DFT results

r2SCAN with HSE06 band edges predicts that Si-site Pt in zircon-type ZrSiO4 (at the chemical-potential limit giving the lowest formation energy, Δμ(Pt) = 0 eV, Δμ(Si) = -7.11 eV (elemental references)) (remark: an unsure finite-size correction; not checked against measurements) has a defect formation energy at the valence band maximum (q = -4) of 20.79 eV. r2SCAN with HSE06 band edges gives Al-site Rh in luzonite Ga3AlAs4 (ordered alloy, under the most favorable growth conditions for the defect, Δμ_Rh = -1.3 eV and Δμ_Al = -1.03 eV relative to the elemental phases) (remark: not checked against measurements) a defect formation energy at the valence band maximum (q = +2) of 1.80 eV, a defect formation energy at the valence band maximum (q = -1) of 3.39 eV, a defect formation energy at the valence band maximum (q = -2) of 5.01 eV and a formation energy (E_F = E_g/2) of 2.55 eV.